Q: What does PBE+D3 give for L12 Pb3La in Pm-3m?
A: The isotropic Poisson ratio (VRH) is 0.318, the longitudinal sound velocity vl (polycrystalline) is 2.710 km s⁻¹, the transverse acoustic velocity vT in polycrystalline form is 1.399 km s⁻¹ and the θD^el is 150.1 K.

Task: estimate the PBEsol result for VLi2Se2 in Fmm2 (under biaxial strain of +2% in the (001) plane, other dimensions fixed).
Answer: magnetic moment per atom 0.60 μ_B/atom

Task: estimate the PBEsol result for Co8NbW2Ti in P3m1.
Answer: mass per unit volume 11.51 g/cc, mean distance to the closest neighbouring atom 2.436 Å, lattice constant a 4.645 Å, c lattice constant 7.568 Å and mean distance d_avg of the 16 nearest atoms from the W site 2.751 Å

Task: estimate the PBEsol result for NbTiO4 in Cmmm (+2% biaxial strain parallel to (001)).
Answer: volume per atom 11.3 Å3/atom